DFT results

Formula	Case	Theory	Remark	Adsorption energy before reaction (negative if bound) [eV]	Reaction energy (from the separated reactants to the separated products) [eV]	Reaction energy (from the separated reactants to the separated products, at the best site found) [eV]	Reaction energy (from the separated reactants to the adsorbed products, before desorption) [eV]	Desorption energy of the gaseous product [eV]
α-cristobalite SiO2(101) with 4.9 single silanols per nm²	reaction Si-O-H* + SiCl4 → Si-O-SiCl3* + HCl (next cycle's ligand exchange; following O-H* + SiCl4 → O-SiCl3* + HCl and then O-SiCl3* + H2O → O-SiCl2(OH)* + HCl and then O-SiCl2(OH)* + H2O → O-SiCl(OH)2* + HCl and then O-SiCl(OH)2* + H2O → O-Si(OH)3* + HCl; the grafted Si is bonded to one O of the surface), 1.63 nm² cell	RPBE//r²SCAN+rVV10	not checked against measurements	0.28	0.13	0.06	0.12	0.00